First-principles data

Ba₂PbSnSe₃S (Pm) | LDA | calculated smallest direct gap 1.147 eV
Fr₂BaSrF₆ (Fm-3m), -1% biaxial strain in the (111) plane | HSE06+BSE | refractive index at 589 nm with excitons 1.569